DFT results

DFT-PBEsol gives MoGeAs in No. 129 (with the lattice vectors of NbGeAs) a resistivity times mean free path, ρλ (along c) of 14.28 10⁻¹⁶ Ω m².